DFT results

When monoclinic HfWO<sub>5</sub> (Cc) is calculated with CHGNet 0.3.0+D3(BJ) (machine-learned potential), the elastic Debye temperature is 348.4 K.
We ran Stillinger-Weber (force field) on trigonal Cd<sub>8</sub>SeS<sub>3</sub>Te<sub>4</sub> (P3m1) and found that its elastic Debye temperature is 230.4 K.